{"formula": "two-atom system of uncharged F and K in free space", "case": "for the lowest-energy unrestricted determinant found", "xc": "scalar-relativistic PBE0", "remark": "unlike r2SCAN's", "excess of α over β electrons at an interatomic distance of 0.125 Å": 2, "excess of α over β electrons at an interatomic distance of 0.15 Å": 2, "excess of α over β electrons at an interatomic distance of 0.2 Å": 2, "excess of α over β electrons at an interatomic distance of 0.25 Å": 2, "excess of α over β electrons at an interatomic distance of 0.3 Å": 2, "excess of α over β electrons at an interatomic distance of 0.35 Å": 2}